Computed values

[DFT-r2SCAN] monoclinic KLiYF5 (space group P2_1/c), 300 K: lattice thermal conductivity = 2.0 W/(m K), isotopically pure lattice thermal conductivity = 2.0 W/(m K), lattice thermal conductivity in 100 nm grains = 1.7 W/(m K), lattice thermal diffusivity = 0.75 mm²/s, isochoric heat capacity = 2.63 MJ/(m³ K), heat capacity weighted anharmonic linewidth percent of frequency = 4.2
[r2SCAN+U] trigonal MgNi2F6 (space group P-31m), 300 K: lattice thermal conductivity = 11 W/(m K), isotopically pure lattice thermal conductivity = 11 W/(m K), lattice thermal conductivity in 100 nm grains = 8.1 W/(m K), lattice thermal diffusivity = 3.5 mm²/s, isochoric heat capacity = 3.17 MJ/(m³ K), heat capacity weighted anharmonic linewidth percent of frequency = 1.2
[r2SCAN+rVV10] orthorhombic Ba2InGaS5 (space group Cmc2_1), 300 K: lattice thermal conductivity = 0.90 W/(m K), isotopically pure lattice thermal conductivity = 0.90 W/(m K), lattice thermal conductivity in 100 nm grains = 0.74 W/(m K), lattice thermal diffusivity = 0.59 mm²/s, isochoric heat capacity = 1.53 MJ/(m³ K), heat capacity weighted anharmonic linewidth percent of frequency = 6.3
[DFT-r2SCAN] rhombohedral Ga3O3(AsO4) (space group R3m), 300 K: lattice thermal conductivity = 4.9 W/(m K), isotopically pure lattice thermal conductivity = 4.9 W/(m K), lattice thermal conductivity in 100 nm grains = 3.5 W/(m K), lattice thermal diffusivity = 1.9 mm²/s, isochoric heat capacity = 2.60 MJ/(m³ K), heat capacity weighted anharmonic linewidth percent of frequency = 3.3
[DFT-r2SCAN] orthorhombic Na2Pd3O4 (space group Immm), 300 K: lattice thermal conductivity = 20 W/(m K), isotopically pure lattice thermal conductivity = 20 W/(m K), lattice thermal conductivity in 100 nm grains = 13 W/(m K), lattice thermal diffusivity = 7.1 mm²/s, isochoric heat capacity = 2.75 MJ/(m³ K), heat capacity weighted anharmonic linewidth percent of frequency = 1.0
[r2SCAN+rVV10] hexagonal Ba2Mn2Bi2O (space group P6_3/mmc), 300 K: lattice thermal conductivity (a) = 3.7 W/(m K), lattice thermal conductivity (b) = 3.7 W/(m K), lattice thermal conductivity (c) = 3.0 W/(m K)
[r2SCAN+U] rhombohedral Zn2Fe3RhO8 (space group R-3m), 600 K: lattice thermal conductivity (a) = 9.5 W/(m K), lattice thermal conductivity (b) = 9.5 W/(m K), lattice thermal conductivity (c) = 9.9 W/(m K)
[r2SCAN+U] tetragonal MgNiO2 (space group I4_1/amd), 300 K: lattice thermal conductivity = 38 W/(m K), isotopically pure lattice thermal conductivity = 39 W/(m K), lattice thermal conductivity in 100 nm grains = 13 W/(m K), lattice thermal diffusivity = 11 mm²/s, isochoric heat capacity = 3.47 MJ/(m³ K), heat capacity weighted anharmonic linewidth percent of frequency = 1.0
[DFT-r2SCAN] Co4N (space group Pm-3m), at 600 K (remark: metallic, and in good metals electrons carry most of the heat; by PBEsol, their part is 16 W/(m K) at 300 K; the lattice part leaves out scattering by electrons, so may be too high): lattice thermal conductivity = 4.3 W/(m K), isotopically pure lattice thermal conductivity = 4.3 W/(m K), lattice thermal conductivity in 100 nm grains = 3.9 W/(m K), lattice thermal diffusivity = 1.1 mm²/s, isochoric heat capacity = 3.87 MJ/(m³ K), heat capacity weighted anharmonic linewidth percent of frequency = 3.5
[r2SCAN+U] monoclinic Ca2TaMoO6 (space group P2_1/c), 600 K: lattice thermal conductivity = 3.4 W/(m K), isotopically pure lattice thermal conductivity = 3.4 W/(m K), lattice thermal conductivity in 100 nm grains = 2.8 W/(m K), lattice thermal diffusivity = 1.1 mm²/s, isochoric heat capacity = 3.16 MJ/(m³ K), heat capacity weighted anharmonic linewidth percent of frequency = 4.5
[r2SCAN+rVV10] rhombohedral MgCd4Te5 (space group R3m), 300 K: lattice thermal conductivity (a) = 4.4 W/(m K), lattice thermal conductivity (b) = 4.4 W/(m K), lattice thermal conductivity (c) = 3.6 W/(m K)
[DFT-r2SCAN] orthorhombic BaCu3O4 (space group Cmmm), 300 K: lattice thermal conductivity (a) = 7.4 W/(m K), lattice thermal conductivity (b) = 6.5 W/(m K), lattice thermal conductivity (c) = 2.8 W/(m K)
[DFT-r2SCAN] AgSeO4 (space group C2/c), at 300 K: lattice thermal conductivity = 2.8 W/(m K), isotopically pure lattice thermal conductivity = 2.9 W/(m K), lattice thermal conductivity in 100 nm grains = 2.2 W/(m K), lattice thermal diffusivity = 1.4 mm²/s, isochoric heat capacity = 2.01 MJ/(m³ K), heat capacity weighted anharmonic linewidth percent of frequency = 3.7
[r2SCAN+U] monoclinic NbVO4 (space group C2/m), 300 K: lattice thermal conductivity = 13 W/(m K), isotopically pure lattice thermal conductivity = 13 W/(m K), lattice thermal conductivity in 100 nm grains = 8.2 W/(m K), lattice thermal diffusivity = 5.5 mm²/s, isochoric heat capacity = 2.42 MJ/(m³ K), heat capacity weighted anharmonic linewidth percent of frequency = 1.4
[DFT-r2SCAN] rhombohedral BaGe(BO3)2 (space group R-3), 300 K: lattice thermal conductivity = 6.4 W/(m K), isotopically pure lattice thermal conductivity = 6.5 W/(m K), lattice thermal conductivity in 100 nm grains = 4.3 W/(m K), lattice thermal diffusivity = 2.9 mm²/s, isochoric heat capacity = 2.22 MJ/(m³ K), heat capacity weighted anharmonic linewidth percent of frequency = 1.7
[r2SCAN+U] SrMn2(PO4)2 (space group R-3), at 300 K: lattice thermal conductivity = 1.5 W/(m K), isotopically pure lattice thermal conductivity = 1.5 W/(m K), lattice thermal conductivity in 100 nm grains = 1.4 W/(m K), lattice thermal diffusivity = 0.61 mm²/s, isochoric heat capacity = 2.46 MJ/(m³ K), heat capacity weighted anharmonic linewidth percent of frequency = 4.8
[r2SCAN+U] La4MnSi3O13 (space group P63), at 600 K: lattice thermal conductivity = 1.3 W/(m K), isotopically pure lattice thermal conductivity = 1.3 W/(m K), lattice thermal conductivity in 100 nm grains = 1.2 W/(m K), lattice thermal diffusivity = 0.47 mm²/s, isochoric heat capacity = 2.80 MJ/(m³ K), heat capacity weighted anharmonic linewidth percent of frequency = 6.0
[r2SCAN+U] monoclinic CuNi2(PO4)2 (space group P2_1/c), 600 K: lattice thermal conductivity (a) = 4.5 W/(m K), lattice thermal conductivity (b) = 4.5 W/(m K), lattice thermal conductivity (c) = 4.5 W/(m K)
[r2SCAN+rVV10] orthorhombic Ba2MnHfSe5 (space group Cmc2_1), 600 K: lattice thermal conductivity = 0.68 W/(m K), isotopically pure lattice thermal conductivity = 0.68 W/(m K), lattice thermal conductivity in 100 nm grains = 0.60 W/(m K), lattice thermal diffusivity = 0.46 mm²/s, isochoric heat capacity = 1.47 MJ/(m³ K), heat capacity weighted anharmonic linewidth percent of frequency = 5.9
[DFT-r2SCAN] hexagonal La4MgSi3O13 (space group P6_3), 300 K: lattice thermal conductivity = 1.7 W/(m K), isotopically pure lattice thermal conductivity = 1.7 W/(m K), lattice thermal conductivity in 100 nm grains = 1.4 W/(m K), lattice thermal diffusivity = 0.73 mm²/s, isochoric heat capacity = 2.29 MJ/(m³ K), heat capacity weighted anharmonic linewidth percent of frequency = 3.6
[r2SCAN+rVV10] hexagonal AlSe (space group P-6m2), 600 K: lattice thermal conductivity = 11 W/(m K), isotopically pure lattice thermal conductivity = 11 W/(m K), lattice thermal conductivity in 100 nm grains = 6.7 W/(m K), lattice thermal diffusivity = 6.7 mm²/s, isochoric heat capacity = 1.61 MJ/(m³ K), heat capacity weighted anharmonic linewidth percent of frequency = 1.5
[DFT-r2SCAN] orthorhombic ZnGaON (space group Pmc2_1), 300 K: lattice thermal conductivity (a) = 40 W/(m K), lattice thermal conductivity (b) = 34 W/(m K), lattice thermal conductivity (c) = 39 W/(m K)
[DFT-r2SCAN] Ba3Al10GeO20 (space group C2/m), at 300 K: lattice thermal conductivity = 4.9 W/(m K), isotopically pure lattice thermal conductivity = 4.9 W/(m K), lattice thermal conductivity in 100 nm grains = 3.2 W/(m K), lattice thermal diffusivity = 2.1 mm²/s, isochoric heat capacity = 2.31 MJ/(m³ K), heat capacity weighted anharmonic linewidth percent of frequency = 1.3
[DFT-r2SCAN] monoclinic Ca3CuRhO6 (space group C2/c), 300 K: lattice thermal conductivity (a) = 4.0 W/(m K), lattice thermal conductivity (b) = 2.7 W/(m K), lattice thermal conductivity (c) = 4.6 W/(m K)